DFT results

Task: estimate the r2SCAN on HSE06 geometries result for the lanthanum-magnesium pair (La_Hf–Mg_Hf) in o-hafnium(IV) oxide (#29) (charge 0, spin 1/2, about C1 symmetry, nucleus: Hf with 7 O at 2.03 to 2.26 Å, 2.11 Å from the atom with the most spin) (remark: the electron may be partly the host's own; the isotropic part lacks core polarization).
Answer: isotropic ¹⁷⁷Hf hyperfine coupling a -20.2 MHz and axial ¹⁷⁷Hf hyperfine coupling b (A∥ = a + 2b) -0.71 MHz